Simulation summary

[HSE06] SrCu2Se2 [I4/mmm]: volume = 20.4 Å³ per atom
[rVV10] methane (CH4) [I-43m, no. 217], at 1.5 gigapascals: calculated band gap = 7.93 eV
[r²SCAN] Zr6PtBi2 [P-62m]: density = 9.391 g/cm³, mean distance to the nearest neighbour = 2.906 Å, lattice constant a = 7.953 Å, lattice constant c = 3.746 Å, mean distance from Bi to its 9 nearest neighbours = 3.065 Å
[r²SCAN+D3(BJ)] Al4N3P [P-43m], +2.25% biaxial strain in the (001) plane, other dimensions held: calculated smallest direct gap = 0.259 eV
[PET-MAD-S 1.6 (machine-learned potential)] BeCdSnSiP4 [I-4, no. 82]: volume = 20.8 Å³ per atom
[r²SCAN] NbV2MoB4 [Amm2]: electron-phonon coupling constant λ = 0.325, electrons' mean free path at 300 K = 8.572 nm
[PET-MAD-S 1.6 (machine-learned potential)] BePb2SnTe4 [P2/m]: formation energy = -0.21 eV per atom
[PET-OMat-S (machine-learned potential)] Sc3In2Al2N7 [R-3m, no. 166], (0001) plane strained biaxially by +2%: volume = 11.4 Å³ per atom
[r²SCAN] Ta2IrPtCu2Al2 [P-4m2, no. 115]: density = 13.08 g/cm³, mean distance to the nearest neighbour = 2.668 Å, lattice constant a = 4.380 Å, lattice constant c = 6.158 Å, mean distance from the Ta site to its 8 nearest neighbours = 2.677 Å
[HSE06] CaMgTl2Cl6 [R-3, no. 148]: calculated smallest direct gap = 5.435 eV, hole mass (harmonic mean over directions) = 1.858 m_e
[GGA-PBEsol] AlPOSe3 [P1, no. 1] (remark: without LO-TO splitting): highest zone-center phonon frequency = 932 cm⁻¹
[LDA] TbRu2B2 [I4/mmm, no. 139]: net magnetic moment = 1.21 μB per atom
[SOGGA] Hg4O2TeS [Cm] (remark: doubtful: the cell and its end members may not have kept one structure): energy of mixing from Hg2OS and Hg2OTe in the Cm structure = -2.611 meV/atom
[r²SCAN] Zr3V3SiAs2 [P-62m, no. 189]: calculated band gap = 0.00 eV
[rev-vdW-DF2] Mg2SeCl2 [P-3m1]: elastic constant C33 = 34.17 GPa, elastic constant C44 = 7.87 GPa, Poisson's ratio (Hill average) = 0.261
[HSE06] K4SSe [P4/mmm]: calculated smallest direct gap = 3.131 eV